Computed values

formula  symmetry  system  method  remark  result
tetragonal intermetallic RuCo4  I4/m  -  DFT (PBEsol)  -  density of states within about 0.2 eV of the Fermi level 1.439 states/eV per atom; spin polarisation near the Fermi level -13.76 %; largest spin moment on one atom 0.908 μB; magnetocrystalline anisotropy (positive for an easy axis) 0.022 meV/atom; magnetocrystalline anisotropy per volume (positive for an easy axis) 0.333 MJ/m³; orbital moment of the most magnetic element 0.039 μB
trigonal lanthanum copper phosphide LaCu3P2  P-3m1  -  OFR2  -  density of states within about 0.2 eV of the Fermi level 0.086 states/eV per atom
rhombohedral niobium boride NbB3  R-3m  -  TM  -  density of states within about 0.2 eV of the Fermi level 0.097 states/eV per atom
U2Mn  P6/mmm  -  vdW-DF-cx  -  density of states within about 0.2 eV of the Fermi level 1.680 states/eV per atom; mean Fermi velocity 2.025 10⁵ m/s; spin polarisation near the Fermi level 9.55 %; largest spin moment on one atom 1.396 μB
monoclinic In4Se3S2  C2/m  -  DFT (r2SCAN)  -  density of states within about 0.2 eV of the Fermi level 0.241 states/eV per atom
cubic magnesium scandium oxide Mg2Sc6O  Fm-3m  -4.5% biaxial strain in the (110) plane  revTPSS  -  density of states within about 0.2 eV of the Fermi level 1.064 states/eV per atom
tetragonal intermetallic Cu3AgIn5  I-4m2  +1.5% shear strain between [001] and [100]  BLYP  -  density of states within about 0.2 eV of the Fermi level 0.328 states/eV per atom
tetragonal ordered Hf0.8Zr0.2Ag  P4/mmm  -  vdW-DF-cx  doubtful  density of states within about 0.2 eV of the Fermi level 0.991 states/eV per atom
hexagonal cobalt zinc gallium nitride Co4ZnGaN2  P-6m2  -  DFT (PBEsol)  -  density of states within about 0.2 eV of the Fermi level 0.507 states/eV per atom
Ti5CrSn2O  Cm  -  optB88-vdW  -  density of states within about 0.2 eV of the Fermi level 0.877 states/eV per atom
Zr5TaSi4  P4/m  -1.2% biaxial strain in the (001) plane  DFT (PBEsol)  -  density of states within about 0.2 eV of the Fermi level 0.610 states/eV per atom; energy relative to the unstrained cell 4.930 meV/atom; mean in-plane stress, positive in tension -3.781 GPa
Sc3Cu4  I4/mmm  -0.8% biaxial strain in the (001) plane  DFT (r2SCAN)  -  density of states within about 0.2 eV of the Fermi level 0.530 states/eV per atom; spin polarisation near the Fermi level 31.63 %; largest spin moment on one atom 0.344 μB; energy relative to the unstrained cell 0.812 meV/atom; mean in-plane stress, positive in tension -0.975 GPa
Ag5Pt4Ni  Pmmm  on the lattice of Co5Pt4Ni  r2SCAN+rVV10  -  density of states within about 0.2 eV of the Fermi level 0.632 states/eV per atom
rhombohedral titanium indium carbide Ti2InC  R3m  -  DFT (PBEsol)  -  density of states within about 0.2 eV of the Fermi level 0.331 states/eV per atom; mean Fermi velocity 4.209 10⁵ m/s
hexagonal intermetallic CrIr5  P-62m  -  DFT-LDA  -  density of states within about 0.2 eV of the Fermi level 0.839 states/eV per atom
Al4NAsSb2  P3m1  -  OFR2  -  density of states within about 0.2 eV of the Fermi level 0.146 states/eV per atom
tetragonal intermetallic TaNbRu3Co3  P-4m2  -  r2SCAN+rVV10  -  density of states within about 0.2 eV of the Fermi level 1.025 states/eV per atom
tetragonal gold silver antimonide Au5AgSb  P4/mmm  -3% biaxial strain in the (100) plane  SCAN+rVV10  -  density of states within about 0.2 eV of the Fermi level 0.377 states/eV per atom; energy relative to the unstrained cell 9.398 meV/atom; mean in-plane stress, positive in tension -2.679 GPa
YPd2Al  P63/mmc  -1% biaxial strain in the (0001) plane  DFT (PBEsol)  -  density of states within about 0.2 eV of the Fermi level 0.558 states/eV per atom; energy relative to the unstrained cell 2.412 meV/atom; mean in-plane stress, positive in tension -2.059 GPa
orthorhombic Ge3Se  Cmcm  -  hybrid DFT (HSE06)  -  density of states within about 0.2 eV of the Fermi level 0.368 states/eV per atom
HfPd3Si4  Pm  -  DFT-LDA  -  density of states within about 0.2 eV of the Fermi level 0.337 states/eV per atom
monoclinic tin bismuth sulfide SnBiS  C2/m  -  MS0  -  density of states within about 0.2 eV of the Fermi level 0.229 states/eV per atom
β-MoB  Cmcm  +0.8% uniaxial strain along [010]  r2SCAN+D3(BJ)-ATM  doubtful: the k-mesh, or the interpolation on it, may be too coarse  density of states within about 0.2 eV of the Fermi level 0.433 states/eV per atom; mean Fermi velocity 5.973 10⁵ m/s
cubic intermetallic Cu7Ag  Fm-3m  -  r2SCAN+rVV10  -  density of states within about 0.2 eV of the Fermi level 0.299 states/eV per atom